Computed values

Au1 Pd3 in Cmmm, orthorhombic, at 1.5 GPa by optB88-vdW => mean atomic volume 15.9 Å³/atom
RhSnTe in P21/c, at 0.5 GPa by M05-2X => calculated lowest direct band-gap energy E_dir 2.717 eV